Calculations on the vacancy–carbon complex (Va(N)–C(N)) in boron nitride (BN) (F4̄3m) (charge +1, spin 1/2, about Cs symmetry, nucleus: B with 1 C at 1.49 Å and 2 N at 1.50 Å, 2.94 Å from the atom with the most spin) with hybrid DFT (HSE06) (remark: in a test radical the isotropic part was over 25% off the all-electron value) yield a smallest-magnitude principal value of the ¹¹B hyperfine tensor of -0.16 MHz, a boron-11 HFC principal value (second largest in magnitude) of -0.22 MHz, a largest-magnitude principal value of A(¹¹B) of 14.3 MHz and a core-polarization correction to the ¹¹B Fermi-contact hyperfine coupling of -4.75 MHz.

Calculations on the band of the antisymmetric N-H stretch of weakly hydrogen-bonded NH2 bonded to Hf and Si (the higher in wavenumber of 2 such; one mode per cell) at the reacting site after the step N-H* + N-Hf(NH2)3* → (N)2Hf(NH2)2* + NH3 (earlier: HfCl4 binds at N-H and loses Cl as HCl, then NH3 replaces the grafted group's Cl with NH2, releasing HCl (three times)) on (0001)-oriented β-Si₃N₄ with 6.0 NH₂ and 6.0 NH surface species per nm² (1.5 nm² cell) with DFT (PBEsol) (remark: not checked against measurements; the product may have lower forms) yield a surface-normal component of the infrared intensity per cell of 2.7 km/mol.

With r2SCAN on HSE06 geometries, we obtain for the nitrogen–nitrogen complex (N(O)–N(O)) in zircon (ZrSiO₄) (charge +1, spin 1/2, about C1 symmetry, nucleus: Si with 3 O at 1.62 Å and 1 N at 1.77 Å, 2.57 Å from the atom with the most spin) (remark: a lower, rearranged state exists) a site spin magnetisation (Voronoi-cell integration) of 0.027 electrons.

With r2SCAN on HSE06 geometries, we obtain for the titanium–nitrogen complex (Ti(Si)–N(C)) in 4H-silicon carbide (4H polytype, charge 0, spin 1/2, on the hexagonal site of C and the quasi-cubic site of Si, about Cs symmetry, nucleus: Si with 1 N at 1.83 Å and 3 C at 1.86 to 1.89 Å, 3.0 Å from the atom with the most spin) a site spin magnetisation (Voronoi-cell integration) of 0.010 electrons.

Calculations on a SnS-type PbSnSeTe monolayer with Sn and Se on top and Pb and Te on the bottom (in a form with the polar displacement along the diagonal, on its own relaxed lattice) with DFT (PBEsol) (remark: not checked against measurements) yield a total energy with respect to the polar structure of 7.30 meV per 4-atom cell.

Calculations on the oxygen–hydrogen complex (Oᵢ–Hᵢ) in monoclinic hafnium oxide (P2₁/c) (net spin 1 μB at charge -2 and 0 μB at charge -3, in a metastable form at charge -3) with HSE06 + one-dimensional multiphonon theory (remark: one charge is never the lowest (negative U); the pair isn't bound at some charges; the carrier moves to other atoms on the way, and a lower barrier may exist; one vibration describes it poorly; the host also self-traps holes; other routes probably dominate; such values missed their lab check badly, and real capture can be far faster) yield a direct nonradiative multiphonon hole capture cross section at room temperature, initial charge state -3 of 1.9e-17 cm², a direct nonradiative multiphonon hole capture cross section at T = 150 K, initial charge state -3 of 1.4e-17 cm², a direct nonradiative multiphonon hole capture cross section at T = 450 K, initial charge state -3 of 3.7e-17 cm², a nonradiative hole capture coefficient at room temperature, direct multiphonon emission, for a centre initially in charge state -3 of 1.2e-10 cm³/s and a local Arrhenius activation energy of the cross-section for capturing a hole at charge -3, near 300 K of 0.03 eV.

With r2SCAN-D4//ωB97X-D3(BJ), we obtain for an intermediate of the gas-phase ligand exchange Pt(CH3)3Cp + AlCl3 → Pt(CH3)3Cl + AlCpCl2 (singlet, with both the old and the new bonds) (remark: not checked against measurements) an enthalpy change from the free reactants at 298 K of -98.0 kJ/mol.

Calculations on a surface O atom (bonded to 2 Ta; 1.9 Å below the adsorbate-free surface's top heavy atom) beside the adsorbed product of the step O-H* + O-Ti(NMe2)3* → (O)2Ti(NMe2)2* + HNMe2 (earlier: Ti(NMe2)4 binds at O-H and loses NMe2 as HNMe2) on amorphous Ta₂O₅ bearing 4.7 OH groups per square nanometer (coverage 0.79 per nm²) with r2SCAN ΔSCF on r2SCAN+rVV10 geometries (remark: its lab check passed, but had no case like this; one small patch, and a learned potential made the glass; the surface is metastable, as it has a lower form; the product may have lower forms) yield an O 1s core-level binding energy (CLBE, from the surface's pre-adsorption vacuum level, aligned to one measured peak) of 534.94 eV, a ΔBE(O 1s) vs. the substrate peak of -0.29 eV, a ΔBE_initial(O 1s) vs. substrate peak of -0.33 eV and a core-hole screening contribution to the O 1s BE shift relative to the substrate signal of 0.04 eV.

Calculations on a gallium-on-lanthanum substitution in rhombohedral lanthanum aluminate (R3̄c) (with the pure elements as reservoirs) with hybrid DFT (HSE06) (remark: a hybrid suits this metal reservoir poorly; not checked against measurements) yield a defect formation enthalpy with the Fermi energy at midgap of 6.78 eV, an equilibrium charge state for a mid-gap Fermi level of 0.00 e, a formation energy at the VBM for charge state +2 of 5.79 eV, a formation energy at the VBM for charge state 0 of 6.78 eV and a formation energy at the VBM for charge state -2 of 13.50 eV.

Calculations on the titanium–germanium complex (Ti(Zr)–Ge(Zr)) in m-zirconia (charge +1, spin 1/2, about C1 symmetry, nucleus: O with 1 Ti at 2.02 Å, 2 Zr at 2.23 to 2.35 Å and 1 O at 2.30 Å, with the most spin) with r2SCAN on HSE06 geometries (remark: a lower, rearranged state exists) yield a ¹⁷O quadrupole coupling constant of -9.68 MHz and a site spin magnetisation (Voronoi-cell integration) of 0.660 electrons.

Calculations on dissolved Ir in HfB2 (P6/mmm) (rich limits set by the pure elements or spontaneous vacancies, ignoring other compounds) with optB86b-vdW on r2SCAN geometries (remark: not checked against measurements; may not be converged with the cell's size; this route is in doubt) yield an activation energy for interstitial diffusion at equilibrium under Hf-rich conditions, referenced to the most stable site of 9.13 eV and an activation energy for interstitial diffusion at equilibrium under B-rich conditions, referenced to the most stable site of 10.07 eV.

Calculations on an O atom (bonded to 2 Ga and 1 Zn; 3.53 Å from the defect) at an O vacancy (charge +2; the missing O was bonded to 3 Ga; nearest metals Ga at 1.8 Å, Ga at 1.9 Å, Ga at 2.6 Å, Ga at 3.2 Å and Ga at 3.3 Å) in non-crystalline Ga-Zn oxide of metal composition Ga:Zn = 5:1 with DFT (r2SCAN) (remark: such values missed their lab check; a learned potential made the glass; includes a lasting rearrangement of the glass) yield a ¹⁷O QCC (C_Q) of 6.09 MHz and an asymmetry parameter η of the electric field gradient tensor of 0.22.

Calculations on the gas-phase conversion of Si(OCH₃)₂(OH)₂ to Si(OCH₃)(OH)₃ via protonolysis by H₂O with release of CH₃OH with ωB97M-V//ωB97X-D3(BJ) yield an Eckart tunneling coefficient of the highest-lying transition state at 100 °C of 1.6, an Eckart tunneling coefficient of the highest-lying transition state at 200 °C of 1.3, an Eckart tunneling coefficient of the highest-lying transition state at 300 °C of 1.2 and an Eckart tunneling coefficient of the highest-lying transition state at 400 °C of 1.2.

With PBEsol ΔSCF on r2SCAN geometries, we obtain for the tellurium–arsenic complex (Te(As)–As(Ga)) in zinc blende gallium arsenide (charge +1, atom: Te with 3 Ga at 2.64 Å, part of the defect) (remark: such values missed their lab check, which had only other elements; one k-point can split like atoms by about 0.3 eV) a ΔE_B(Te 3d) relative to Te_As (q = +1) of -0.49 eV.

With rev-vdW-DF2, we obtain for CO on θ-CuAl₂(101), Al/Cu termination (remark: this method missed its lab check on binding energies) a ΔG_ads (harmonic approximation, 200 °C, 10 Pa) of 0.49 eV, a ΔG_ads (harmonic approximation, 300 °C, 10 Pa) of 0.73 eV and a ΔG_ads (harmonic approximation, 400 °C, 10 Pa) of 0.98 eV.

Calculations on an O atom (bonded to 3 In; 1.97 Å from the defect) at interstitial H (charge -1; as a hydroxyl; nearest metals Ga at 2.4 Å, Ga at 2.4 Å, In at 3.0 Å, In at 3.0 Å and Zn at 3.3 Å) in amorphous 3:1:1 indium-gallium-zinc oxide with LAK on r2SCAN geometries (remark: such values missed their lab check; a learned potential made the glass; metals trap two of the electrons, and in HSE06 such forms are almost never as stable as charge +1; includes a lasting rearrangement of the glass) yield a ¹⁷O QCC (C_Q) of 3.87 MHz.

Calculations on an In atom (bonded to 5 O; 3.14 Å from the defect) at interstitial H (charge -1; as a hydroxyl; nearest metals In at 2.5 Å, In at 2.6 Å, In at 2.8 Å, In at 2.8 Å and In at 3.0 Å) in In₂O₃ in the amorphous state with HSE06 on r2SCAN geometries (remark: such values missed their lab check, which had only other elements; a learned potential made the glass; it may ionize in a larger cell; metals trap two of the electrons, and in HSE06 such forms are almost never as stable as charge +1; includes a lasting rearrangement of the glass) yield an indium-115 quadrupolar coupling C_Q of -239 MHz.

With PBEsol ΔSCF on r2SCAN+rVV10 geometries, we obtain for a surface Cu atom (bonded to 7 Cu, and to C of the adsorbate; 0.1 Å above the adsorbate-free surface's top heavy atom; one of 2 alike) beside the adsorbed product of the step ZnEt2 → ZnEt* + Et* on adsorbate-free Cu(110) (coverage 0.93 per nm²) (remark: its lab check passed, but had no case like this; the product may have lower forms) a Cu 2p3/2 core-level binding energy relative to E_F (calibrated against one experimental peak) of 932.51 eV and a ΔBE(Cu 2p3/2) vs. the substrate peak of -0.30 eV.

Calculations on the reaction As (adatom) + P (top layer) → As (top layer) + P (adatom) (incorporation of an adatom) on clean GaP(110) (1.25 nm² cell) with RPBE//r2SCAN+rVV10 (remark: not checked against measurements) yield an incorporation energy, negative if favourable of 0.19 eV.

With transition-state theory on rev-vdW-DF2//r2SCAN+rVV10, we obtain for the reaction O-Si(OEt)3* + H2O → O-Si(OH)(OEt)2* + EtOH (co-reactant's ligand exchange; following O-H* + Si(OEt)4 → O-Si(OEt)3* + EtOH; the grafted Si is bonded to one O of the surface) on α-cristobalite SiO₂(101) terminated by 4.9 non-geminal single silanol groups per nm² (1.63 nm² cell) (remark: r2SCAN+rVV10 missed its lab check on barriers; a higher saddle may lie on the way) a base-10 logarithm of the per-site rate (s⁻¹, per free site) of barrier crossing from the gas at 1 Torr and 100 °C of -6.4, a base-10 logarithm of the per-site rate (s⁻¹, per free site) of barrier crossing from the gas at 1 Torr and 200 °C of -4.9, a base-10 logarithm of the per-site rate (s⁻¹, per free site) of barrier crossing from the gas at 1 Torr and 300 °C of -4.0, a base-10 logarithm of the per-site rate (s⁻¹, per free site) of barrier crossing from the gas at 1 Torr and 400 °C of -3.3, a log10[k(100 °C)/s⁻¹], starting from the adsorbed state of -3.9 and a log10[k(200 °C)/s⁻¹], starting from the adsorbed state of -0.7.

Calculations on an O atom (bonded to 3 In and 1 Zn; 2.87 Å from the defect) at an O vacancy holding one H (charge +1; as H on metal; the missing O was bonded to 3 In and 1 Zn; nearest metals Zn at 1.8 Å, In at 2.2 Å, In at 2.3 Å, In at 2.8 Å and In at 2.9 Å) in non-crystalline In-Zn oxide of metal composition In:Zn = 1:1 with LAK on r2SCAN geometries (remark: such values missed their lab check; a learned potential made the glass) yield a ¹⁷O QCC (C_Q) of 1.00 MHz.

Calculations on an O atom (bonded to 2 In and 1 Ga; 3.47 Å from the defect) at an O vacancy holding one H (charge -1; as H on metal; the missing O was bonded to 3 In and 1 Ga; nearest metals In at 1.8 Å, Ga at 1.9 Å, In at 2.4 Å, In at 2.8 Å and In at 3.4 Å) in amorphous In-Ga-Zn oxide (In:Ga:Zn = 10:1:1) with DFT (r2SCAN) (remark: such values missed their lab check; a learned potential made the glass; it may ionize in a larger cell; metals trap two of the electrons, and in HSE06 such forms are almost never as stable as charge +1) yield a ¹⁷O QCC (C_Q) of 3.90 MHz and an asymmetry parameter η of the electric field gradient tensor of 0.51.

Calculations on an unsupported (001) nanosheet comprising 6 cationic layers of orthorhombic Pca21-HfO₂ (polar axis c, 1×2 cell, with 2 × (OH⁻ added on the positive face and H⁺ added on the negative face), doped with 1 Nb for Hf and 1 N for O per 52 Å² cell, dopants in the outermost cation layer at the polarization's negative face) with r2SCAN+rVV10 (remark: not checked against measurements) yield a mean doping-induced bond-vector change in cation layer 1 from the positive polar face of 0.00 Å, a mean doping-induced bond-vector change in cation layer 2 from the positive polar face of 0.00 Å, a mean doping-induced bond-vector change in cation layer 3 from the positive polar face of 0.00 Å, a mean doping-induced bond-vector change in cation layer 4 from the positive polar face of 0.01 Å, a mean doping-induced bond-vector change in cation layer 5 from the positive polar face of 0.05 Å and a mean doping-induced bond-vector change in cation layer 6 from the positive polar face of 0.11 Å.

With LAK on r2SCAN geometries, we obtain for an O atom (neighbours Ga at 1.92 Å (which has 4 O), Zn at 2.00 Å (4 O), Zn at 2.01 Å (4 O), Zn at 2.15 Å (4 O); 3.04 Å from the defect) at an O vacancy (charge 0; the missing O was bonded to 2 Ga and 1 Zn; nearest metals Ga at 1.7 Å, Zn at 1.9 Å, Ga at 2.9 Å, Ga at 3.0 Å and Ga at 3.6 Å) in non-crystalline Ga-Zn oxide of metal composition Ga:Zn = 1:1 (remark: such values missed their lab check; a learned potential made the glass; includes a lasting rearrangement of the glass) a ¹⁷O QCC (C_Q) of 2.88 MHz and an asymmetry parameter η of the electric field gradient tensor of 0.80.

Calculations on Ti(N(CH3)2)3Cp adsorbed on Si-terminated C54-TiSi2(111) precovered with 17.6 Ti per nm² (1.82 nm² cell) with rev-vdW-DF2 yield a shortest Ti_ads–Ti_surf distance of 3.13 Å, a shortest N-Ti distance (adsorbate N, surface Ti) of 2.11 Å, a shortest C-Ti distance (adsorbate C, surface Ti) of 2.26 Å, a shortest H-Ti distance (adsorbate H, surface Ti) of 2.03 Å, a maximum Ti-N bond length within the adsorbate of 2.12 Å and a maximum C-N bond length within the adsorbate of 1.48 Å.

Calculations on the Os monomer on monolayer MoTe₂ with HSE06+D3(BJ)//r2SCAN+rVV10 (remark: the same calculation in r2SCAN+rVV10 missed its lab check on metal adatoms; the adatom is metastable, as it's lower once it enters or rearranges the surface) yield an energy of adsorption from the free atom (negative for stable adsorption) of -2.884 eV.

With transition-state theory with Eckart tunneling on r2SCAN-D4//ωB97X-D3(BJ), we obtain for the gas-phase conversion of Rh(NH₂)F₅ to Rh(NH₂)₂F₄ via protonolysis by NH₃ with release of HF (remark: the same calculation in ωB97M-V missed its lab check on rates; spin-contaminated; needs a change of spin, so may be far slower; another path, which needs no crossing of spins, may set the rate; overstated, as the saddle lies below the reactants) a log10 of the second-order rate constant (cm^3 molecule^-1 s^-1) for the S = 3/2 pathway at 100 °C in the infinite-pressure limit of -15.5, a log10 of the second-order rate constant (cm^3 molecule^-1 s^-1) for the S = 3/2 pathway at 200 °C in the infinite-pressure limit of -14.8, a log10 of the second-order rate constant (cm^3 molecule^-1 s^-1) for the S = 3/2 pathway at 300 °C in the infinite-pressure limit of -14.3 and a log10 of the second-order rate constant (cm^3 molecule^-1 s^-1) for the S = 3/2 pathway at 400 °C in the infinite-pressure limit of -13.9.

With TASK, we obtain for Al_Ga-F complex near the a-HfO₂/a-InGaZnO₄ interface (1.0 Å into the amorphous InGaZnO4 from interface 1) (remark: one site in one model; a metastable level in HSE06; the passivant doesn't stay bonded at the defect; includes a wider rearrangement of the stack; involves a charge at which the stack's own anions bond to each other; the same calculation in HSE06 missed its lab check) a (+1/0) charge transition level above the VBM of amorphous InGaZnO₄ of 1.15 eV.

With ωB97M-V/SMD//B3LYP-D4, we obtain for the aqueous GeH₃-H + H2O reaction (Ge–H cleavage assisted by NH₃) (3 further explicit waters, etchant at 1 mol/L, direct path with no adduct) (remark: this method missed its lab check; ωB97M-V's barriers for Ge and SiGe are far above those from measured etch rates) a Δ‡G at 25 °C (greatest increase from the reactants or any preceding local minimum) of 151.0 kJ/mol, a per-bond log10 TST rate (rate in s⁻¹) for 1 M etchant at T = 25 °C of -13.7 and a log10 of the dilute-limit bimolecular TST rate constant per bond in M⁻¹ s⁻¹ at 25 °C of -13.7.

Calculations on the Ir/o-ZrO₂/Ir stack in short circuit ((001)-oriented Pca2_1 film, (110)-oriented metal) (8 cation planes thick, fcc Ir strained to fit the film, abrupt single-domain model, polarization counted from cubic fluorite, polarized from bottom to top, with one O moved from the film's outermost layer into the electrode at the top interface, one per 80 Å², neutral cell) with PBEsol on r2SCAN+rVV10 geometries (remark: the same calculation in r2SCAN+rVV10 missed its lab check; an electrode reconstructed; the defect may be spread over several sites; includes a change in the film far from the defect; includes a slide or shear of the stack) yield a reaction energy for oxygen transfer from the film into the electrode of 4.61 eV.

Calculations on gaseous FeF2(CO)3 (name: tricarbonyldifluoroiron) with G0W0@ωB97X-D3(BJ)//ωB97X-D3(BJ) (remark: not checked against measurements) yield an E_B of occupied level 7 (numbered from the HOMO, degenerate levels grouped) of 12.3 eV, an E_B of occupied level 8 (numbered from the HOMO, degenerate levels grouped) of 12.6 eV, an E_B of occupied level 9 (numbered from the HOMO, degenerate levels grouped) of 12.9 eV, an E_B of occupied level 10 (numbered from the HOMO, degenerate levels grouped) of 13.2 eV, an E_B of occupied level 11 (numbered from the HOMO, degenerate levels grouped) of 13.3 eV and an E_B of occupied level 12 (numbered from the HOMO, degenerate levels grouped) of 13.9 eV.

Calculations on an O vacancy with added 2 H near the interface of orthorhombic Hf0.5Zr0.5O2(100) on amorphous Al2O3 (0.0 Å into the amorphous Al2O3 from interface 1) with hybrid DFT (HSE06) (remark: one site in one model; a lower structure may be missing; the passivant doesn't stay bonded at the defect; a nearby site is lower; a lower state of another sort isn't counted; its depth differs with its charge; not checked against measurements) yield a binding energy (positive if bound) relative to 2 free H atoms (Fermi level at the VBM of orthorhombic Hf0.5Zr0.5O2) of 10.63 eV and a binding energy (positive if bound) relative to 2 free H atoms (Fermi level at mid-gap of orthorhombic Hf0.5Zr0.5O2) of 5.06 eV.